[SG4] MoCu5 (P4/mmm), Au-on-Cu substitution (Au_Cu) (site 2 of 3), on 1 of 45 sublattice sites (remark: doubtful: it includes the strain energy of another functional's geometry): ΔE_sub = -0.06 eV